Compound  Space group  System  Method  Remark  Hole effective mass m_h* harmonically averaged over directions [m₀]
Na₆SiWO₈  P2  -1% biaxial strain in the (100) plane  r2SCAN meta-GGA  doubtful  3.201